First-principles data

Q: What does an optimally tuned hybrid give for rhombohedral Be₂CO₄ (R3̄)?
A: The computed band gap is 11.19 eV.

Q: What does HSE06 give for cubic Mg₃HgTe₄ (P4̄3m)?
A: The computed direct gap Eg^dir is 1.99 eV.